Simulation summary

With HSE06, we obtain for Lu2ScCuO6 [P-1] an E_mix (ref. Lu3CuO6 and Sc3CuO6, both P-1) of -8.359 meV/atom.

Calculations on LuSc2CuO6 [P-1] with r2SCAN yield an E_mix (ref. Lu3CuO6 and Sc3CuO6, both P-1) of 26.91 meV/atom.